Computed values

PBEsol gives sodium bismuth disulfide (NaBiS2) in C2/m (remark: doubtful: it includes the strain energy of another functional's geometry) an energy relative to the ordered Fdd2 structure of -38.05 meV/atom.